DFT results

| compound | space group | functional | result |
|---|---|---|---|
| CrS6F2 | C2/m | r²SCAN+rVV10 | hole density-of-states effective mass 4.4 m_e; valence-band effective DOS at 300 K 2.3e+20 cm⁻³; splitting between the top valence band and the next same-spin band 0.55 eV |
| tetragonal Pd2BaSb2 | I4/mmm, no. 139 | r²SCAN+rVV10 | density 8.02 g cm⁻³ |
| triclinic K2Np3O14Se2 | P-1, no. 2 | r²SCAN+U | occupation n_4p per Se atom 2.1; selenium 4p band centre (filled states only, valence band top at zero) -4.84 eV; occupation n_2p per O atom 4.6; oxygen 2p band centre (filled states only, valence band top at zero) -2.54 eV |
| monoclinic Fe2MnTe3 | P21/m, no. 11 | r²SCAN+rVV10 | occupation n_5p per Te atom 4.6; occupied Te 5p band center relative to the Fermi level -3.22 eV |
| CrB-type NiB | - | r²SCAN | dip position in the reflection spectrum 750 nm; reflectivity at the bottom of the spectral dip 45 % |
| triclinic MoWMg2O6 | P1, no. 1 | HSE06 | theoretical minimum direct band gap 1.55 eV |
| hexagonal Pd5Y3 | P-62m, no. 189 | r²SCAN | mean ε2 over 800–2500 nm (interband only, no Drude term) 34 |
| La2Au2SnSi | P3m1 | r²SCAN | Bader volume averaged over La sites 22.6 Å3; Bader volume averaged over Au sites 27.7 Å3; Bader volume averaged over Sn sites 26.9 Å3; Bader volume averaged over Si sites 23.5 Å3 |